First-principles data

trigonal Zn₆SSe₃Te₂ (P3m1, no. 156), neutral zinc vacancy defect (site 5 of 6), 36-atom cell | DFT-PBE | avg. 1NN radial relaxation around the defect (+ outward, − inward): 0.098 Å | maximum host-atom displacement: 0.190 Å
Ga4SnSiO10 (Amm2), N substituting for O (site 2 of 6), 10% N | HSE06@PBE | calculated electronic gap between occupied and empty levels: 1.710 eV | net spin magnetization integrated over the cell: 1 μ_B | highest spin magnetic moment among all atomic sites: 0.286 μ_B
orthorhombic Mg₁₄ZnAl (Amm2, no. 38), neutral oxygen interstitial defect, 32-atom cell | DFT-PBE | electronic density of states near the Fermi level (within about 0.4 eV): 0.392 states/eV per atom
tetragonal Mg₂SnSiN₄ (I4̄, no. 82), (100)-oriented surface, 11.8 Å film | DFT (LDA) | ionization potential: 5.31 eV
cubic spinel zinc indate | DFT (LDA) | polycrystalline longitudinal sound velocity: 6.007 km s⁻¹ | transverse elastic wave velocity in the polycrystal: 3.041 km s⁻¹ | Debye temperature (elastic): 440.0 K
hexagonal Li₂AgP (P6₃/mmc, no. 194), manganese replacing silver, 1 in 6 | DFT-PBE (remark: doubtful: it includes the strain energy of another functional's geometry) | ΔE_sub: 0.41 eV
SrCaOsH6 (F-43m) | MACE-MPA-0+D3(BJ) (machine-learned potential) | G_VRH: 40.81 GPa | modulus of elasticity (Hill average): 100.6 GPa | highest Γ-point phonon frequency of the simulation cell: 1876 cm-1 | Sr₂OsH₆–Ca₂OsH₆ mixing energy (Fm3̄m endmembers as reference): 14.54 meV atom⁻¹ | Poisson's ratio from the Hill-averaged bulk and shear moduli: 0.233 | polycrystalline longitudinal sound velocity: 4.682 km s⁻¹
gallium selenide (GaSe), arsenic replacing selenium in a sheet, 1 in 18 | DFT-PBE | calculated widest gap in the density of states around EF: 1.253 eV | calculated electronic gap between occupied and empty levels: 0.049 eV
trigonal AlGaP₂ (P3m1, no. 156), (112̄0)-oriented surface, 5.8 Å film | HSE06@PBE | EA: 4.32 eV
wurtzite magnesium telluride, neutral oxygen interstitial defect, 36-atom cell | DFT-PBE | maximum host-atom displacement: 0.870 Å
cadmium oxide (CdO), thin film exposing the (001) face, about 12 Å thick, with Sr for the outermost Cd | DFT-HSE06 | calculated lowest direct band-gap energy E_dir: 2.264 eV
indium antimonide (InSb), thin film exposing the (100) face, about 14 Å thick, with As for the outermost Sb | PBE+D3(BJ) | work function φ: 4.17 eV
tetragonal RhPb₂ (I4/mcm, no. 140) | r2SCAN+rVV10 | electronic density of states near the Fermi level (within about 0.2 eV): 0.523 states/eV per atom
hexagonal rubidium carbonate (Rb₂CO₃) (P6₃/mcm, no. 193), (101̄1)-oriented surface, 6.1 Å film | DFT-PBE | ionization potential: 3.19 eV
zinc-blende GaN (F-43m), (110) surface, 11.3 Å film | DFT (LDA) | EA: 4.48 eV; vs lab value: GaN (wurtzite, P63mc): electron affinity = 4.1 eV (298 K)
indium (In), thin film exposing the (001) face, about 14 Å thick | DFT-PBE | lattice parameter a: 3.450 Å | ⟨dNN⟩: 3.341 Å | thickness excluding van der Waals radii: 11.62 Å